Crystal & System & Method & Remark & Result \\
\hline
HNMe2 adsorbed on α-quartz SiO2(0001) with 9.7 geminal silanols per nm² & coverage 0.70 per nm², intact & r2SCAN+rVV10 & this method missed its lab check & E$_{ads}$ (negative for stable adsorption) -0.81 eV \\
EtI adsorbed on Si(100)-(2×1), with one H on each dimer atom & coverage 0.85 per nm², intact & ωB97M-V//r2SCAN+rVV10 & not checked against measurements & E$_{ads}$ (negative for stable adsorption) -0.39 eV \\
W(NtBu)2(NMe2)2 adsorbed on chlorinated monoclinic HfO2(-111), with 2.3 terminal Cl and 6.9 bridging Cl per nm² & not dissociated, surface concentration 0.57E14 cm-2 & rev-vdW-DF2//r2SCAN+rVV10 & not checked against measurements & E$_{ads}$ (negative for stable adsorption) -0.74 eV \\
CH$_3$CH$_2$NHCH$_3$ on the (10$\bar{1}$5) surface of ruthenium & - & RPBE//rev-vdW-DF2 & the same calculation in rev-vdW-DF2 missed its lab check & adsorption energy (negative values indicate binding) -0.65 eV; reaction energy to form it from the gases CH$_4$, NH$_3$ and H$_2$ 2.25 eV \\
hydroxylated α-Al$_2$O$_3$(0001) (15.3 bridging OH per nm²) with adsorbed HfCl$_4$ & not dissociated, surface concentration 0.73E14 cm-2 & RPBE-D3//r2SCAN+rVV10 & not checked against measurements & E$_{ads}$ (negative for stable adsorption) -2.19 eV \\
clean amorphous InGaZnO$_4$ with adsorbed NF$_3$ & not dissociated, surface concentration 0.86E14 cm-2 & ωB97M-V//r2SCAN+rVV10 & not checked against measurements; one small patch, and a learned potential made the glass; at best metastable, as a reacted form is lower in r2SCAN+rVV10 & E$_{ads}$ (negative for stable adsorption) -0.44 eV \\